First-principles data

Q: What does DFT-PBEsol give for post-perovskite magnesium metagermanate ((100) biaxial strain, ε = +0.5%)?
A: The energy difference ΔE with respect to the unstrained lattice is 0.623 meV/atom and the mean in-plane stress (negative in compression) is 2.153 GPa.

Task: estimate the optB88-vdW result for wurtzite gallium phosphide ((10-10) biaxial strain, ε = -1.5%).
Answer: energy difference ΔE with respect to the unstrained lattice 5.413 meV/atom and mean in-plane stress (negative in compression) -2.729 GPa

Task: estimate the mBEEF result for chalcopyrite beryllium silicon nitride ((110) biaxial strain, ε = -1%).
Answer: energy difference ΔE with respect to the unstrained lattice 3.549 meV/atom and mean in-plane stress (negative in compression) -6.249 GPa

Task: estimate the PET-OMat-S (machine-learned potential) result for Ga3NAs2 (I-4m2) (+0.5% biaxial strain in the (001) plane).
Answer: energy difference ΔE with respect to the unstrained lattice 0.413 meV/atom and mean in-plane stress (negative in compression) 0.690 GPa

Q: What does DFT-r2SCAN give for γ-TaNO ((100) biaxial strain, ε = -2.4%)?
A: The energy difference ΔE with respect to the unstrained lattice is 17.88 meV/atom and the mean in-plane stress (negative in compression) is -8.814 GPa.

Q: What does DFT-PBEsol give for B5P3Sb2 (R3m, rhombohedral) ((0001) biaxial strain, ε = +2%)?
A: The energy difference ΔE with respect to the unstrained lattice is 11.38 meV/atom and the mean in-plane stress (negative in compression) is 6.276 GPa.

Task: estimate the DFT-PBEsol result for Si3GeSn2 (I-4m2, tetragonal) ((001) biaxial strain, ε = +1%).
Answer: energy difference ΔE with respect to the unstrained lattice 1.600 meV/atom and mean in-plane stress (negative in compression) 1.102 GPa

Task: estimate the DFT-PBEsol result for CdZn5S4Se2 (P3m1, trigonal) (+2.25% [11-20]/[1-100] shear strain).
Answer: energy difference ΔE with respect to the unstrained lattice 0.929 meV/atom and shear stress τ 0.627 GPa